Simulation summary

[r²SCAN] MgSiAsP (Cc, #9): atomic volume = 22.1 Å^3/atom